According to Boltzmann equation in r2SCAN+U, Cu3SiO5 in C2/m, No. 12 (temperature: 300) has an average phonon linewidth-to-frequency ratio at 300 K from the Boltzmann transport equation with r2SCAN+U of 3.01 % and a wave-like tunneling fraction of the lattice thermal conductivity at 300 K from the Boltzmann transport equation with r2SCAN+U of 11.10 %.
According to Boltzmann equation in r2SCAN+U, Ti2V(PO4)3 in Cmcm (temperature: 300) has an average phonon linewidth-to-frequency ratio at 300 K from the Boltzmann transport equation with r2SCAN+U of 1.03 %.
According to Boltzmann equation in r2SCAN+U, CrAlZnO4 in P4_122, No. 91 (temperature: 300) has an average phonon linewidth-to-frequency ratio at 300 K from the Boltzmann transport equation with r2SCAN+U of 0.68 % and a wave-like tunneling fraction of the lattice thermal conductivity at 300 K from the Boltzmann transport equation with r2SCAN+U of 1.58 %.
According to Boltzmann equation in r2SCAN+U+rVV10, VB2O4 in P2_1/c, No. 14 (temperature: 300, grain: 50) has an average phonon linewidth-to-frequency ratio at 300 K from the Boltzmann transport equation with r2SCAN+U of 1.03 % and a wave-like tunneling fraction of the lattice thermal conductivity at 300 K from the Boltzmann transport equation with r2SCAN+U of 9.67 %.
According to Boltzmann equation in r2SCAN+U, Tl2V3O8 in P4bm has an average phonon linewidth-to-frequency ratio at 300 K from the Boltzmann transport equation with r2SCAN+U of 17.13 %.
According to Boltzmann equation in r2SCAN+U, Ruddlesden-Popper MnSr2O4 (temperature: 300) has an average phonon linewidth-to-frequency ratio at 300 K from the Boltzmann transport equation with r2SCAN+U of 1.84 % and a wave-like tunneling fraction of the lattice thermal conductivity at 300 K from the Boltzmann transport equation with r2SCAN+U of 2.45 %.
According to Boltzmann equation in r2SCAN+U, MnKPO4 in P-1, No. 2 has an average phonon linewidth-to-frequency ratio at 300 K from the Boltzmann transport equation with r2SCAN+U of 15.8 %.
According to Boltzmann equation in r2SCAN+U, ScV2O6 in P1 (temperature: 300) has an average phonon linewidth-to-frequency ratio at 300 K from the Boltzmann transport equation with r2SCAN+U of 2.60 % and a wave-like tunneling fraction of the lattice thermal conductivity at 300 K from the Boltzmann transport equation with r2SCAN+U of 17.00 %.